Simulation summary

formula	symmetry	system	experiment	functional	remark	result
(11-20)-oriented Co2Mn2SiGe surface	P-6m2, hexagonal	slab thickness = 7.9 Å	-	GGA-PBEsol	-	surface energy 2.15 J/m2
NbTiSi	Ima2, orthorhombic	-	-	HSE06	-	electronic DOS in a window of about ±0.4 eV centered on the Fermi energy 0.465 states/eV per atom
(110)-oriented InGeI3 surface	Cmcm, orthorhombic	slab thickness = 12.4 Å	-	r²SCAN	doubtful: the cells may differ in a second way, such as a distortion that only some of them made, so their differences needn't come from the stated change	E_vac − E_CBM 3.81 eV
(100)-oriented Al4CoSc2Ge2 surface	I4/mmm, tetragonal	slab thickness = 6.0 Å	-	GGA-PBEsol	-	calculated VBM–CBM gap 0.00 eV
YZnNiGe2	I-4m2	-	-	HSE06	doubtful: it includes the strain energy of another functional's geometry	enthalpy of formation -0.63 eV atom⁻¹
Zn5Mg2S7	R3m, rhombohedral	cadmium dopant on a zinc site (CdZn) (site 5 of 5), substituted fraction x = 1/15	-	r²SCAN	-	substitution energy 0.40 eV
TlNiGaF6	P312	(11-20) surface, 5.2 Å film	-	HISS	-	net magnetization 0.22 μ_B/atom
AuPdMg3	Cmcm, orthorhombic	-	-	r²SCAN	-	electronic DOS in a window of about ±0.2 eV centered on the Fermi energy 0.281 states/eV per atom
beta-manganese monoboride	-	-	band gap 0 eV (a metal, no gap)	PBEsol+DMFT	-	calculated VBM–CBM gap 0.00 eV
(10-10)-oriented W5Ta4 surface	P-3m1, trigonal	slab thickness = 15.7 Å	-	GGA-PBEsol	-	work function 4.19 eV
BaMnP	P4/nmm	(100) surface, 3.8 Å film	-	GGA-PBEsol	-	surface energy 1.07 J/m2
CuScSrSeTe2	Cmcm, orthorhombic	-	-	PET-OMat-S (machine-learned potential)	-	Hill shear modulus 26.81 GPa; isotropic Young's modulus in the Voigt–Reuss–Hill (VRH) scheme 67.42 GPa; VRH Poisson's ratio 0.257; isotropic aggregate VP 3.821 km s⁻¹; S-wave velocity of the polycrystalline material 2.184 km s⁻¹; Debye temperature from elastic constants 243.6 K
(100)-oriented In3Y4Mg surface	I4/mmm, tetragonal	slab thickness = 13.1 Å	-	GGA-PBEsol	-	surface energy 1.07 J/m2
CuPdSr3	-	(010) film, ~8 Å thick, indexed on the ordered crystal's axes	-	MS-PBEl	-	electronic DOS in a window of about ±0.2 eV centered on the Fermi energy 0.625 states/eV per atom
(010)-oriented ZnMnF4 surface	P21/c, monoclinic	slab thickness = 9.6 Å	-	r²SCAN	not the ground state	maximum site-projected spin moment 4.624 μ_B
Ir3Ca5O12	P-62m, hexagonal	boron dopant on an oxygen site (BO) (5-fold site), substituted fraction x = 1/24	-	r²SCAN	-	substitution energy 6.43 eV
CoRuMoSi3	R3m, rhombohedral	aluminum dopant on a silicon site (AlSi) (next to 4 Co and 6 Si), substituted fraction x = 1/18	-	GGA-PBEsol	-	electronic DOS in a window of about ±0.4 eV centered on the Fermi energy 0.393 states/eV per atom
PdCoY2C	C2/m, monoclinic	-	-	PBEsol+DMFT	-	calculated VBM–CBM gap 0.00 eV
MoNi5	P-62m	(10-10) surface, 3.8 Å film	-	HSE06	doubtful: it includes the strain energy of another functional's geometry	surface energy 2.52 J/m2
cadmium diiodide (CdI2)	R-3m, rhombohedral	sheet, 4-layer	bulk CdI2 (hexagonal): band gap 3.47 eV	HISS	-	calculated VBM–CBM gap 3.71 eV
ilmenite-type magnesium titanium trioxide	-	-	band gap 3.7 eV (geikielite)	r2SCANh	-	calculated largest Eg near the Fermi energy 5.037 eV; calculated highest occupied to lowest unoccupied eigenvalue gap 5.037 eV
molybdenum diarsenide (MoAs2)	Cmc21, orthorhombic	neutral arsenic vacancy (VAs) (4-fold site), supercell size: 36 atoms	-	GGA-PBEsol	-	electronic DOS in a window of about ±0.4 eV centered on the Fermi energy 0.411 states/eV per atom
BiSb3S2Te4	Pm, monoclinic	sheet, number of layers: 1	-	r2SCAN+D3(BJ)	-	cleaving energy 0.30 J/m2
ScSrP	P4/nmm, tetragonal	-	-	GGA-PBEsol	-	volume per atom 27.1 Å^3/atom